Calculated properties

Task: estimate the r2SCAN+rVV10 result for the reaction Al-O + H2 → Al-H + H-O of one molecule with one Al-O bond in glassy Al2SiO5 (one typical bond, r = 1.76 Å, θ(Al–O–Al) = 114°/128° to it, nearest neighbors of attacked Al: 4 O, of leaving O: 3 Al) (remark: a learned potential made the glass; the attacked bond doesn't fully break).
Answer: zero-point correction to the reaction energy (from the free gas and the empty glass) 0.25 eV

Q: What does r2SCAN+rVV10 give for the reaction O-GaEt2* + O → O-GaEt(CH2CH2)* + OH (hydrogen abstraction by a radical; following O-H* + GaEt3 → O-GaEt2* + C2H6; the grafted Ga is bonded to one O and one OH of the surface) on α-cristobalite SiO2(101) with 4.9 single silanols per nm² (1.63 nm² cell)?
A: The zero-point correction to the reaction energy (from the separated reactants to the separated products) is -0.16 eV.